Calculated properties

With r2SCAN, we obtain for a Si dangling bond (backed by two Si and one O) with added H near the interface of SiO2 on Si(001) under 1.5% biaxial tension (Si side of interface 2, d = 0.8 Å) (remark: one site in one model; a lower structure may be missing; the same calculation in HSE06 missed its lab check) a binding energy E_b (> 0 if bound) with respect to the H interstitial 8.2 Å deep in Si, for E_F at the Si VBM of 1.96 eV, a binding energy E_B (reference: H interstitial 8.2 Å into the Si, E_F = (E_C + E_V)/2 in Si, positive means bound) of 2.39 eV and a binding energy E_B in the n-type limit (E_F at the Si CBM, reference: H interstitial 8.2 Å into the Si, positive means bound) of 2.55 eV.

Calculations on SiH₂CH₃* on Co/Si-terminated CoSi(100) precovered with 20.5 Co*/nm² (1.17 nm² of surface per periodic cell) with rev-vdW-DF2 (remark: an adsorbed state may be short-lived) yield a q_ads (Bader) of 0.01 e, a ΔΦ_ads of -0.31 eV and an ω_max of the adsorbate (harmonic) of 3027 cm⁻¹.

Calculations on the oxidative reaction of H₂SO₅ with the Si–H bond of SiH₂(GeH₃)–H (a molecular model of SiGe) in aqueous medium (3 extra waters included explicitly, relative to the preassociated etchant at 1 M, single-step oxidation path) with PBE0-D3(BJ)/SMD//B3LYP-D4 (remark: this method missed its lab check) yield a relative Gibbs energy of the pre-reactive complex (25 °C, separated reactants as zero) of 29.9 kJ/mol, a ΔG(separated reactants → TS) at 25 °C with Si–O/H–O forming, Si–H/O–O breaking and 2 H transferring of 107.6 kJ/mol and a free energy of the product complex with respect to the isolated reactants at 25 °C of -399.4 kJ/mol.

With ωB97M-V//r²SCAN+rVV10 with a CCSD(T) cluster correction, we obtain for the etch step (*O)3SiF + HF(g) → (*O)2SiF2 + *OH (HF breaking the Si-O back bond) on amorphous SiO₂ surface bearing 4.1 OH per square nanometre (initial bond lengths at one Si site: Si–F 1.59 Å, Si–O 1.60, 1.63, 1.63 Å, cell area 1.45 nm²) (remark: not checked against measurements; one patch of a glass that a learned potential made; one site of one small amorphous model; the reference surface relaxed to a lower form; the surface is metastable, as it has a lower form) an adsorption energy before reaction (negative if bound) of -0.61 eV.